Computed values

DFT (PBE) predicts that Nb3Mn8Al (P3m1, no. 156) (-2% biaxial strain in the (0001) plane) has an ε_⊥ (normal to the (0001) plane) of 2.036 %.
DFT (PBE) gives ordered Mg0.25Zn0.75O (Pm, no. 6) an energy relative to the ordered Pmn21 structure of -2.239 meV per atom.